Ni2CuAl3 (P21/m), neutral Cu antisite on the Ni site (site 2 of 2), 24-atom cell, from the pure elements
functional: hybrid DFT (HSE06)
remark: doubtful: it includes the strain energy of another functional's geometry
formation energy: 1.07 eV

NbAuAl2 (P4/mmm), neutral Al antisite on the Nb site, 32-atom cell, from the pure elements
functional: WC
remark: doubtful: it includes the strain energy of another functional's geometry
formation energy: 1.79 eV

CaLaGaSi (Amm2), neutral Ca vacancy, 28-atom cell, from the pure elements
functional: r2SCAN+D3(BJ)-ATM
remark: doubtful: it includes the strain energy of another functional's geometry
formation energy: 2.74 eV

RaMn2Bi2 (I4/mmm), neutral Ra vacancy, 25-atom cell, from the pure elements
functional: DFT-LDA
remark: doubtful: it includes the strain energy of another functional's geometry
formation energy: 2.99 eV

Ti4RhBi2 (C2/c), neutral Bi antisite on the Rh site, 28-atom cell, from the pure elements
functional: DFT (PBEsol)
formation energy: 2.57 eV

Ga5AlN6 (C222), neutral N-site vacancy (next to 1 Al and 3 Ga), 24-atom cell, from the pure elements
functional: DFT (PBEsol)
formation energy: 4.01 eV

Mg3IrCu2 (P-3m1), neutral Cu antisite on the Mg site (next to 5 Cu and 3 Ir), 48-atom cell, from the pure elements
functional: DFT (PBEsol)
formation energy: 0.66 eV

HfZrTiPdNi3As4 (P1), neutral As-site vacancy (7-fold site), 33-atom cell, from the pure elements
functional: DFT (PBEsol)
formation energy: 3.80 eV

InGaAl4Sb6 (Pm), neutral Al antisite on the In site, 48-atom cell, from the pure elements
functional: DFT (r2SCAN)
formation energy: -0.14 eV

Rh2Sb (Pnma), neutral Sb-site vacancy, 24-atom cell, Rh-rich
functional: DFT (r2SCAN)
formation energy: 2.40 eV

La3Zn2Ga (Cmmm), neutral La vacancy (next to 4 Ga and 4 Zn), 24-atom cell, from the pure elements
functional: DFT (r2SCAN)
formation energy: 1.45 eV

gold (R-3m), neutral O interstitial defect, 27-atom cell, from the pure elements
functional: r2SCAN+D3(BJ)
remark: doubtful
formation energy: 1.42 eV